First-principles data

compound  symmetry  experimental value  method  pressure coefficient dω/dp of the highest optical phonon [cm-1/GPa]  Gruneisen parameter of the highest phonon mode  minimum mode Grüneisen parameter for frequencies at or above 50 cm-1  B0 [GPa]
FeMg2O4  Cmmm, no. 65  -  r2SCAN+U  3.1  0.65  0.46  133
AgFeS2  I-42d, no. 122  -  r2SCAN meta-GGA  7.9  1.42  -0.4  66
CoO4Rh2  Fd-3m, no. 227  -  r2SCAN+U  4.5  1.47  -0.06  201
rock-salt TiC  Fm-3m  bulk modulus 242.2 GPa (rock-salt)  r2SCAN meta-GGA  3.9  2.02  2.02  263
inverse Heusler CoFe2Ge  -  -  r2SCAN meta-GGA  2.5  1.67  1.67  182
RuSe2  Pa-3, no. 205  -  r2SCAN meta-GGA  3.3  1.78  0.9  149
Hf6N  P-31m  -  r2SCAN meta-GGA  4.5  1.23  0.6  133
B4Ti3  Immm, no. 71  -  r2SCAN meta-GGA  4.8  1.34  1.0  231
NiP2W  P6_3/mmc, no. 194  -  r2SCAN meta-GGA  3.0  1.57  1.41  204
ScGa7N8  Cm  -  r2SCAN meta-GGA  3.9  1.03  -0.5  187
CuAu-ordered AlAs2Ga  P-4m2, no. 115  -  r2SCAN meta-GGA  5.4  1.06  -1.1  74
CrSiZr  Pnma, no. 62  -  r2SCAN meta-GGA  4.4  1.46  0.7  124
YPd2Ge2  I4/mmm  -  r2SCAN meta-GGA  4.7  2.18  1.83  122
MgCd4S5  R3m  -  r2SCAN+rVV10  7.7  1.27  -2.0  62
Sc3Hf5N8  R-3m  -  r2SCAN meta-GGA  3.3  1.47  1.09  254
Pt2Te3  R-3m, no. 166  -  r2SCAN+rVV10  2.3  0.67  0.1  52